formula & case & functional & remark & surface stress along the cell's 7.00 Å edge (positive if tensile) [N/m] & surface stress perpendicular to the cell's 7.00 Å edge (positive if tensile) [N/m] & magnitude of the shear surface stress along the cell's 7.00 Å edge [N/m] \\
\hline
5-cation-layer free-standing (111) slab of cubic P-43m ZrO₂ & at -3% biaxial strain, bare, held to its symmetry & r²SCAN+rVV10 & not checked against measurements; keeps its phase only while its symmetry is held & 5.73 & 5.72 & 0.01 \\